Computed values

According to r²SCAN with HSE06's shift, amorphous Ga-In-O (cation ratio Ga:In = 92:8) (remark: a learned potential made the glass) has a refractive index at 633 nm of 1.918.

At the r²SCAN with HSE06's shift level, amorphous Zn₀.₅₈In₀.₁₇Sn₀.₁₃Ge₀.₁₂Ox (remark: a learned potential made the glass) shows a refractive index at 633 nm of 2.011.